DFT results

Within LAK + Boltzmann transport with a constant relaxation time, CuIrB in Fdd2 (r2SCAN structure, axes c < a < b) (remark: the same calculation in r2SCAN missed its lab check on Hall coefficients for a constant mean free path) is found to have a normal Hall coefficient at 295 K (low field along a, negative for n-type conduction) of 3.32 ×10⁻¹⁰ m³/C, a 295 K ordinary Hall coeff. (low field, B along b, − for electrons, + for holes) of -3.80 ×10⁻¹⁰ m³/C, a low-field ordinary Hall coeff. (295 K, B ∥ c, n-type negative) of 1.13 ×10⁻¹⁰ m³/C and an orientationally averaged weak-field ordinary Hall coefficient at 295 K of 0.216 ×10⁻¹⁰ m³/C.